Simulation summary

ilmenite CdO₃Sn, V_Sn⁰ defect, 30-atom cell, from the pure elements by PBE => formation energy E_f 10.3 eV